DFT results

Crystal; System; Functional; Remark; Shortest distance from the molecule's Si to the surface's H [Å]; Height of the precursor's Si above the undisturbed layer's top heavy atom [Å]; Net Bader charge of the adsorbed molecule [e]
SiOCH model surface of methylated a-SiO₂ (2.8 Si-CH₃/nm², 1.4 OH/nm²); "bis(diethylamino)silane adsorbed on a full inhibitor layer of (dimethylamino)trimethylsilane (bound by SiMe3(NMe2) + H* → SiC3H9* + C2H7N; 0.7 per nm²), supercell area of 1.45 nm²"; r2SCAN+rVV10; "one patch of a glass that a learned potential made; the slab may have a lower form"; 2.97; -0.5; 0.01